First-principles data

hafnium zirconium selenide (Hf2ZrSe6) (space group #12) | PBE0@PBE | calculated smallest direct gap 1.833 eV